Simulation summary

N12 gives Tl2SiCl6 in Fm-3m (remark: doubtful) an orientationally averaged effective hole mass (harmonic average) of 1.277 mₑ.
PBEsol gives ordered MgSe0.8Te0.2 in R3m an orientationally averaged effective hole mass (harmonic average) of 0.490 mₑ, a G_VRH of 14.12 GPa, a polycrystalline Young's modulus (Hill) of 38.33 GPa, an elastic tensor component C11 of 68.23 GPa and an elastic tensor component C12 of 34.74 GPa.
AK13 predicts that In5GaAs6 in P31m has an orientationally averaged effective hole mass (harmonic average) of 0.145 mₑ.
LDA predicts that BiSb3O6 in Pc has an orientationally averaged effective hole mass (harmonic average) of 0.975 mₑ.
optPBE-vdW predicts that BaTaNbF6 in P312 (remark: doubtful) has an orientationally averaged effective hole mass (harmonic average) of 0.264 mₑ.
r2SCAN predicts that Al3GaGeO8 in Cm has an orientationally averaged effective hole mass (harmonic average) of 4.292 mₑ, a maximum zone-centre vibrational frequency of the computational cell of 897.7 cm-1 and an enthalpy of mixing ΔH_mix from the C2/m end members Ga4GeO8 and Al4GeO8 of 8.257 meV atom⁻¹.
SCAN predicts that BaSrCdB2O6 in Cm (remark: doubtful) has an orientationally averaged effective hole mass (harmonic average) of 1.460 mₑ.
PBEsol+D3(BJ) gives ZnIn2SnP4 in I-42m an orientationally averaged effective hole mass (harmonic average) of 0.145 mₑ.
r2SCAN predicts that CsCaSb in P4/nmm has an orientationally averaged effective hole mass (harmonic average) of 2.542 mₑ.
TASK gives AlGa2SbO7 in Cm (remark: doubtful) an orientationally averaged effective hole mass (harmonic average) of 3.801 mₑ.
r2SCAN predicts that InGa4P3As2 in Imm2 has an orientationally averaged effective hole mass (harmonic average) of 0.185 mₑ.
LDA gives InPOS3 in P1 (remark: doubtful) an orientationally averaged effective hole mass (harmonic average) of 1.106 mₑ.
rev-vdW-DF2 gives SnZnSe2 in R3m an orientationally averaged effective hole mass (harmonic average) of 0.351 mₑ, a G_VRH of 13.71 GPa, a polycrystalline Young's modulus (Hill) of 34.88 GPa, an elastic tensor component C11 of 71.37 GPa and an elastic tensor component C12 of 23.94 GPa.
PBEsol gives CsPbBiF6 in P312 (remark: doubtful) an orientationally averaged effective hole mass (harmonic average) of 2.970 mₑ.
r²SCAN+D3(BJ)-ATM predicts that Au2AsPO8 in C2 (remark: doubtful) has an orientationally averaged effective hole mass (harmonic average) of 2.537 mₑ.
WC predicts that Cd2HgZnS4 in Cm has an orientationally averaged effective hole mass (harmonic average) of 0.252 mₑ.
LDA gives Cd2Zn4S5Se in R3m an orientationally averaged effective hole mass (harmonic average) of 0.333 mₑ.
r2SCAN predicts that PbCd2Se3 in Imm2 (remark: doubtful) has an orientationally averaged effective hole mass (harmonic average) of 0.599 mₑ.
LDA predicts that MgAg2SiTe4 in I-4 has an orientationally averaged effective hole mass (harmonic average) of 0.233 mₑ.
r²SCAN+D4 predicts that BaCaS2O8 in R-3 has an orientationally averaged effective hole mass (harmonic average) of 2.409 mₑ.
SCAN+rVV10 gives LaHgPO in P4/nmm (remark: doubtful: the gap is so narrow that the bands may be inverted) an orientationally averaged effective hole mass (harmonic average) of 0.359 mₑ.
LDA predicts that Li3LuBr6 in R3 has an orientationally averaged effective hole mass (harmonic average) of 0.913 mₑ.
rVV10 predicts that Hf3TiN4Br4 in Pm has an orientationally averaged effective hole mass (harmonic average) of 0.906 mₑ, a G_VRH of 23.44 GPa, a polycrystalline Young's modulus (Hill) of 61.80 GPa, a maximum zone-centre vibrational frequency of the computational cell of 685.7 cm-1, an enthalpy of mixing ΔH_mix from the R-3m end members TiNBr and HfNBr of 12.23 meV atom⁻¹ and a Poisson's ratio (Voigt–Reuss–Hill average) of 0.319.
r2SCAN gives Sc2Se3 in R-3c an orientationally averaged effective hole mass (harmonic average) of 0.337 mₑ.
r²SCAN+D3(BJ) predicts that N2IBrCl2 in P-1 (remark: doubtful) has an orientationally averaged effective hole mass (harmonic average) of 1.409 mₑ.
optB88-vdW predicts that Ca3Cd2Se4Te in Cm has an orientationally averaged effective hole mass (harmonic average) of 0.392 mₑ.
r2SCAN gives MgCo3Mn6O16 in P3m1 (remark: not the ground state; doubtful) an orientationally averaged effective hole mass (harmonic average) of 3.185 mₑ.
AM05+U gives Na2ZnSnSeS3 in Cm (remark: doubtful) an orientationally averaged effective hole mass (harmonic average) of 1.335 mₑ.
r2SCAN predicts that Mg2Zn3HgO6 in C2 has an orientationally averaged effective hole mass (harmonic average) of 1.079 mₑ.
r2SCAN predicts that Ga2AlB2P5 in Cm has an orientationally averaged effective hole mass (harmonic average) of 0.385 mₑ.
r2SCAN predicts that K3Al2GaSb3H3 in Cm (remark: doubtful) has an orientationally averaged effective hole mass (harmonic average) of 0.253 mₑ.
MVS gives Cu2GaScS4 in I-42m an orientationally averaged effective hole mass (harmonic average) of 1.409 mₑ.